Computed values

tetragonal ruthenium dioxide (P4_2/mnm), one He atom captured by the O monovacancy, He next to 3 Ru and 1 O, including the vacancy's formation, He taken from He gas, removed O referred to the pure element | PBEsol on rescaled r2SCAN geometries (remark: not checked against measurements; run without spin, though r2SCAN would give the crystal moments) | solution energy without ZPE correction 4.87 eV